Computed values

Nb4VGa3 [I4/mcm, #140], (101) face, 11.1 Å film | r²SCAN+SOC (remark: doubtful: it includes the strain energy of another functional's geometry) | surface energy 2.35 J/m2
Ti3MoRh [Cmcm], (001) surface, 4.4 Å film | PBEsol | surface energy 2.28 J/m2
La2Ag2O5 [C2/m], (100) surface, 18.4 Å film | HSE06 (remark: doubtful: it includes the strain energy of another functional's geometry) | surface energy 0.62 J/m2
La3Ir [Pnma, #62], (100) face, 7.3 Å film | MACE-MPA-0 (machine-learned potential) | surface energy 0.76 J/m2
Al3B2P4As [Cm, #8], (010) face, 7.1 Å film | PBEsol+D3(BJ) (remark: doubtful: it includes the strain energy of another functional's geometry) | surface energy 1.22 J/m2
HfZrAs2S2 [Imm2, #44], (100) face, 3.6 Å film | HSE06 (remark: doubtful: it includes the strain energy of another functional's geometry) | surface energy 0.99 J/m2
TiRuRhZn [F-43m, #216], (110) face, 10.6 Å film | r²SCAN | surface energy 2.13 J/m2
NbV2C2 [R-3m, #166], (11-20) face, 7.5 Å film | LDA (remark: doubtful: it includes the strain energy of another functional's geometry) | surface energy 3.71 J/m2
ScPdGa [P-62m], (10-10) surface, 18.9 Å film | WC (remark: doubtful: it includes the strain energy of another functional's geometry) | surface energy 1.83 J/m2
CaMg2AsSb [P3m1, #156], (11-20) face, 6.7 Å film | r²SCAN+rVV10 (remark: doubtful: it includes the strain energy of another functional's geometry) | surface energy 0.91 J/m2
GdIr2Si2 [I4/mmm], (100) surface, 6.1 Å film | SevenNet-0 (machine-learned potential) (remark: not the ground state) | surface energy 1.55 J/m2
Sc4AsSe4 [I4/m, #87], (001) face, 10.8 Å film | BEEF-vdW (remark: doubtful: it includes the strain energy of another functional's geometry) | surface energy 0.39 J/m2